Simulation summary

According to HSE12s, Cu2CaO3 (space group Pmmn) has a density of states N(E) averaged over approximately E_F ± 0.4 eV of 0.198 states/eV per atom.
According to PET-OMat-S (machine-learned potential), a neutral ytterbium-on-manganese antisite defect in MnYb2S4 (space group Fd-3m) (28-atom supercell, referenced to the pure elements) has a formation energy E_f of -2.33 eV.
According to DFT (PBEsol), a substitutional gallium impurity at the tantalum site in wolframite-type scandium tantalate (space group P2/c) (1 of 4 replaced) has a substitution energy E_sub of 8.56 eV.
At the DFT-LDA level, the (100) surface of Zr2AuGe2 (space group P4/mbm) (6.8 Å film) shows a work function φ of 3.66 eV.
At the HSE06 hybrid DFT level, the (001) surface of AgAl3 (space group P4/nmm) (15.8 Å film) shows a work function φ of 4.75 eV.
At the PET-OMat-S (machine-learned potential) level, PdRh2Ru (space group R-3m) shows a formation energy from the elements of 0.02 eV atom⁻¹.
At the r2SCAN meta-GGA level, the (10-10) surface of Ti2Pt3Cu3 (space group R32) (4.0 Å film) shows a nearest-neighbor distance averaged over all atoms of 2.466 Å, a film thickness t from the outermost nuclear positions of 2.956 Å and a closest atom–atom distance of 2.376 Å.
At the vdW-DF3-opt2 level, a substitutional zinc impurity at the indium site (site 1 of 3) in In6Co (space group P4/mmm) (1 of 24 replaced) (remark: doubtful: it includes the strain energy of another functional's geometry) shows a substitution energy E_sub of 0.20 eV.
According to HSE06 hybrid DFT, Y2CuGeBi (space group P63/mmc) has a density of states N(E) averaged over approximately E_F ± 0.4 eV of 0.180 states/eV per atom.
At the HSE06 hybrid DFT level, Rb substituting for Cs in Cs2HfBrI5 (space group I4mm) (1 in 8) shows a theoretical width of the largest electronic gap close to E_F of 3.094 eV and a theoretical HOMO-LUMO energy gap ΔE_HL of 3.094 eV.
According to r²SCAN+SOC, the TiHf2Mg2 (110) surface (space group I4/mmm) (thickness t = 6.4 Å) has a work function φ of 3.73 eV.
At the HSE06 hybrid DFT level, the KRb2OCl (110) surface (space group Cmcm) (thickness t = 3.9 Å) shows a theoretical energy band gap of 1.74 eV.
According to DFT (PBEsol), a neutral zinc-site vacancy (site 1 of 8) in ordered ZnS0.125Se0.875 (space group P3m1) (48-atom supercell, referenced to the pure elements) has a formation energy E_f of 3.26 eV.
At the SevenNet-l3i5 (machine-learned potential) level, the NbZr3HfN5 (010) surface (space group Imm2) (thickness t = 4.5 Å) shows a surface energy per unit area of 1.21 J m⁻².
According to r²SCAN+rVV10, a substitutional manganese impurity at the cadmium site (site 2 of 3) in ordered Cd0.75Hg0.25S (space group Pm) (1 of 12 replaced) has a M_tot per cell of 5 μB and a largest atomic spin magnetic moment of 4.372 μB.
At the DFT (PBEsol) level, Ti5S4 (space group I4/m) shows a formation energy from the elements of -1.40 eV atom⁻¹.
According to r²SCAN+D3(BJ), In (space group I4/mmm) has a density of states N(E) averaged over approximately E_F ± 0.4 eV of 0.426 states/eV per atom.
At the DFT (PBEsol) level, a substitutional tantalum impurity at the zinc site in LiNbO3-type zinc metatitanate (space group R3c) (1 of 8 replaced) shows a theoretical width of the largest electronic gap close to E_F of 2.747 eV and a theoretical HOMO-LUMO energy gap ΔE_HL of 0.000 eV. Experiment gives undoped ZnTiO3 (R-3) a band gap of 3.06 eV.
At the DFT (PBEsol) level, a substitutional nickel impurity at the gallium site in GaTi2N (space group P63/mmc) (1 of 8 replaced) shows a density of states N(E) averaged over approximately E_F ± 0.4 eV of 0.448 states/eV per atom.
At the r2SCAN meta-GGA level, a substitutional germanium impurity at the arsenic site in Cu3Pd4As (space group I4/mmm) (1 of 4 replaced) shows a unit-cell parameter a of 4.373 Å, a lattice constant c of 11.39 Å, an average nearest-neighbor distance at the 14-coordinate dopant site of 2.777 Å and a relative change in mean atomic volume of -0.357 %.
At the HSE06 hybrid DFT level, Si substituting for Sb (site 1 of 4) in Al7P2AsSb4 (space group R3m) (1 in 16) (remark: doubtful) shows a M_tot per cell of 0.000 μB and a largest atomic spin magnetic moment of 0.000 μB.
According to AM05, a neutral As vacancy (site 2 of 5) in Al6As5Sb (space group Pm) (24-atom cell) has a theoretical HOMO-LUMO energy gap ΔE_HL of 0.000 eV.
At the HSE06 hybrid DFT level, a neutral Zr vacancy (next to 7 Cu) in Zr4CoCu3 (space group Pmm2) (32-atom cell) shows a density of states N(E) averaged over approximately E_F ± 0.4 eV of 0.702 states/eV per atom.
At the DFT (PBEsol) level, the Bi2AuSb (10-10) surface (space group R-3m) (thickness t = 5.0 Å) shows a surface energy per unit area of 0.36 J m⁻².
According to r2SCAN meta-GGA, a neutral tin-site vacancy in SnV4Ta3 (space group P4/mmm) (periodic cell with 32 atoms) has an average outward displacement of the defect's nearest neighbors of -0.087 Å and a largest host-atom relaxation distance of 0.200 Å.
At the HSE06 hybrid DFT level, a neutral platinum-site vacancy (5-fold site) in Al4NiPt3La2 (space group P-4m2) (periodic cell with 30 atoms) shows a density of states N(E) averaged over approximately E_F ± 0.4 eV of 0.575 states/eV per atom.
At the DFT (PBEsol) level, a neutral Rh vacancy in Rh4Pt (space group I4/m) (30-atom cell) shows a density of states N(E) averaged over approximately E_F ± 0.4 eV of 1.424 states/eV per atom.
At the r2SCAN meta-GGA level, the (11-20) surface of BaZrO3 (space group R-3c) (5.9 Å film) shows an EA of 0.86 eV.
According to r2SCAN meta-GGA, a substitutional fluorine impurity at the nitrogen site in Zr2HfN (space group R-3m) (1 of 7 replaced) has a density of states N(E) averaged over approximately E_F ± 0.4 eV of 0.871 states/eV per atom.
At the PET-OMat-S (machine-learned potential) level, Zn5Rh6B (space group Immm) shows a lowest zone-center optical phonon frequency (negative if imaginary) of -104.5 1/cm.
According to MACE-MPA-0 (machine-learned potential), Ti2VPtN (space group Cmmm) has a V/N of 13.1 Å³ per atom.
At the vdW-DF-cx level, a (11-20) film of Ti2SnN (about 8 Å thick (on the ordered crystal's own axes)) shows a density of states N(E) averaged over approximately E_F ± 0.2 eV of 0.627 states/eV per atom.